Calculated properties

| Compound | Space group | System | Method | Result | experimental value |
|---|---|---|---|---|---|
| luzonite-type In₀.₇₅Ga₀.₂₅As | P-43m, #215 | +1.5% equibiaxial strain in (001) | DFT (PBEsol) | ρ 5.464 g/cm^3; average nearest-neighbor distance ⟨dNN⟩ 2.551 angstrom; minimum first-shell distance around Ga 2.498 angstrom; maximum distance from Ga to its first-shell neighbors 2.498 angstrom; strain along the (001) plane normal -1.738 % | - |
| Ga2O3 | Pbcn | - | DFT (PBEsol) | ρ 6.591 g/cm^3; average nearest-neighbor distance ⟨dNN⟩ 1.942 angstrom; a 7.356 angstrom; b-axis length 5.013 angstrom; c-axis length 5.122 angstrom; mean distance d_avg of the 6 nearest atoms from the Ga site 2.011 angstrom | Ga2O3 (hexagonal): density = 6440 kg/m³ |